{"compound": "orthorhombic TiSi(210)/monoclinic Ta2Se3(10-1)", "method": "r²SCAN+rVV10", "work of separation [J/m²]": 0.79, "shortest distance across [Å]": 2.42, "contact potential [eV]": -0.08}
{"compound": "HgxCd1−xTe (x = 0.125)/CdTe, strained to CdTe (001)", "method": "HSE06+SOC", "electron barrier from the first layer into the second [eV]": 0.185, "hole barrier from the first layer into the second [eV]": 0.069, "computed first layer's gap [eV]": 1.013, "computed second layer's gap [eV]": 1.266}
{"compound": "SnS2 on BiOI", "method": "r²SCAN+rVV10 with HSE06 band edges", "electron barrier from the lower sheet into the upper [eV]": -0.137}
{"compound": "Pd2B on AlGaSb2(001)", "method": "r²SCAN with HSE06 band edges", "remark": "this method failed its lab check", "electron barrier [eV]": 0.45, "hole barrier [eV]": 0.39}
{"compound": "cubic Li2Se(110)/rhombohedral B6As(10-11)", "method": "r²SCAN+rVV10", "work of separation [J/m²]": 1.02, "shortest distance across [Å]": 2.11, "interface dipole [eV]": -2.05}
{"compound": "ZrO1.45N0.36 gate dielectric on GaN", "method": "r²SCAN with hybrid band edges", "remark": "a learned potential made the glass; this method failed a lab check: barrier for electrons", "electron barrier [eV]": 0.786}
{"compound": "CdxZn1−xO (x = 0.125)/ZnO, strained to ZnO (0001)", "method": "HSE06+SOC", "electron barrier from the first layer into the second [eV]": 0.277, "computed first layer's gap [eV]": 2.120, "computed second layer's gap [eV]": 2.472}
{"compound": "Mg2Au on SiGe(001)", "method": "DFT-r2SCAN", "interface energy [J/m²]": 0.67}
{"compound": "I4/mmm NbPd3(112) on Pnma Ni2Si(001)", "method": "r²SCAN+rVV10", "work of separation [J/m²]": 3.97, "shortest distance across [Å]": 2.33, "contact potential [eV]": -0.09}
{"compound": "P63/mmc Ti2AlC(0001) on I4/mmm Sr2ZnN2(110)", "method": "r²SCAN+rVV10", "remark": "this method failed a lab check: work of separation", "work of separation [J/m²]": 3.31}
{"compound": "tetragonal WO3(001)/B1 NaI(100)", "method": "r²SCAN+rVV10", "work of separation [J/m²]": 0.19, "shortest distance across [Å]": 2.40, "interface dipole [eV]": 0.76}
{"compound": "Pm-3m Cu3Au(111) on P4/mmm FePt(101)", "method": "r²SCAN+rVV10", "work of separation [J/m²]": 3.59, "shortest distance across [Å]": 2.60, "contact potential [eV]": 0.08}
{"compound": "Ir(001)/Na2O(110) interface", "method": "r²SCAN+rVV10", "spacing [Å]": 2.29}
{"compound": "Pt(001)/zinc blende-structured SiC(110) interface", "method": "r²SCAN+rVV10 with HSE06 band edges", "electron barrier [eV]": 0.89, "observed": "Pt on SiC (4H): Schottky barrier for electrons = 1.62 eV ((1-100) face, n-type, not corrected for image-force lowering, internal photoemission yield)"}
{"compound": "NaCl-type LaBi(100)/cubic Hg3S2Cl2(100) Schottky contact", "method": "r²SCAN+rVV10 with HSE06 band edges", "remark": "this method failed a lab check: a barrier's change between two metals on one substrate", "electron barrier [eV]": 0.13, "hole barrier [eV]": 2.95}
{"compound": "AgMg(110)/LaScO3(001) interface", "method": "r²SCAN+rVV10", "remark": "this method failed a lab check: a work of adhesion's change between two substrates", "work of separation [J/m²]": 1.37, "work of adhesion (at most twice the metal's surface energy) [J/m²]": 1.37, "contact angle [degrees]": 75}